Crystal  Method  Remark  Result
Fe₀.₈Zr₀.₀₅B₀.₁₅ metallic glass  r2SCAN  a learned potential made the glass  density 7.368 g cm⁻³; average coordination number 12.2; average nearest-neighbor bond length 2.529 Å; E_form 0.0346 eV atom⁻¹
Ca₀.₆₇Zr₀.₂La₀.₁₃ metallic glass  r2SCAN  a learned potential made the glass  density 2.732 g cm⁻³; average coordination number 12.2; average nearest-neighbor bond length 3.775 Å; E_form 0.168 eV atom⁻¹
a-SiAlOxNy (Si:Al = 52:48, O:N = 50:50)  r2SCAN+rVV10  a learned potential made the glass  density 3.035 g cm⁻³; modulus of elasticity in tension 196 GPa; average cation coordination number 4.21; average nearest-neighbor bond length 1.779 Å; E_form -2.08 eV atom⁻¹
a-Ge₀.₂As₀.₄₈Te₀.₁₇S₀.₁₅  r2SCAN+rVV10  a learned potential made the glass  density 4.660 g cm⁻³; modulus of elasticity in tension 27.8 GPa; average coordination number 2.90; average nearest-neighbor bond length 2.483 Å; E_form 0.0249 eV atom⁻¹
amorphous Sb20Ag15Ge15Se50  r2SCAN+rVV10  a learned potential made the glass  density 5.636 g cm⁻³; modulus of elasticity in tension 27.9 GPa; average coordination number 3.41; average nearest-neighbor bond length 2.635 Å; E_form -0.139 eV atom⁻¹
amorphous Zr55Cu25Al10Y10  r2SCAN  a learned potential made the glass  density 6.312 g cm⁻³; average coordination number 12.1; average nearest-neighbor bond length 3.066 Å; E_form -0.0672 eV atom⁻¹
amorphous Ta52Bi30Te18 oxide  r2SCAN+rVV10  a learned potential made the glass  density 7.515 g cm⁻³; modulus of elasticity in tension 63.7 GPa; average cation coordination number 5.45; average nearest-neighbor bond length 2.087 Å; E_form -2.29 eV atom⁻¹
a-SiBOxNy (Si:B = 66:34, O:N = 41:59)  r2SCAN+rVV10  a learned potential made the glass  density 2.568 g cm⁻³; modulus of elasticity in tension 151 GPa; average cation coordination number 3.66; average nearest-neighbor bond length 1.628 Å; E_form -1.65 eV atom⁻¹
a-Si₀.₅₄₅Al₀.₄₀₅Ti₀.₀₅O₁.₇₉₈  a learned potential  -  density 2.425 g cm⁻³; total atomic number density 71.21 atoms/nm³; average cation coordination number 4.121
a-Zr₀.₅Ti₀.₃₉La₀.₁₁O₁.₉₄₅  r2SCAN+rVV10  a learned potential made the glass  density 4.995 g cm⁻³; modulus of elasticity in tension 125 GPa; average cation coordination number 6.31; average nearest-neighbor bond length 2.120 Å; E_form -3.55 eV atom⁻¹
a-SiAlYOxNy (Si:Al:Y = 54:24:22, O:N = 82:18)  r2SCAN+rVV10  a learned potential made the glass  density 3.277 g cm⁻³; modulus of elasticity in tension 106 GPa; average cation coordination number 4.52; average nearest-neighbor bond length 1.892 Å; E_form -2.84 eV atom⁻¹
a-Pb₀.₅Ti₀.₅O₁.₅  r2SCAN+rVV10  a learned potential made the glass  density 6.462 g cm⁻³; modulus of elasticity in tension 51.1 GPa; average cation coordination number 5.18; average nearest-neighbor bond length 2.194 Å; E_form -2.49 eV atom⁻¹
amorphous As25Ge20Ga15S40  a learned potential  -  density 3.824 g cm⁻³; total atomic number density 40.73 atoms/nm³; average coordination number 3.06
a-Ti₀.₈₃Pb₀.₁₇O₁.₈₃  r2SCAN+rVV10  a learned potential made the glass  density 4.896 g cm⁻³; modulus of elasticity in tension 94.4 GPa; average cation coordination number 5.79; average nearest-neighbor bond length 2.078 Å; E_form -3.07 eV atom⁻¹
a-Ge₀.₄As₀.₂₅Se₀.₃₅  r2SCAN+rVV10  a learned potential made the glass  density 4.793 g cm⁻³; modulus of elasticity in tension 32.9 GPa; average coordination number 3.07; average nearest-neighbor bond length 2.462 Å; E_form -0.0410 eV atom⁻¹
Fe₀.₇₆Co₀.₁₂B₀.₁₂ metallic glass  r2SCAN  a learned potential made the glass  density 7.592 g cm⁻³; average coordination number 12.4; average nearest-neighbor bond length 2.513 Å; E_form 0.0589 eV atom⁻¹